Computed values

Crystal & Symmetry & Case & Method & on-site force constant of H along the softest direction [eV/Å²] & Intermediate principal on-site spring constant k_mid of hydrogen [eV/Å²] & on-site IFC of H (stiffest axis) [eV/Å²] \\
\hline
wurtzite BeO & P63mc & H on O's site, charge -1, H relaxed off the site, like an interstitial beside a vacancy & DFT (r2SCAN) & 7.8 & 10.0 & 20.5 \\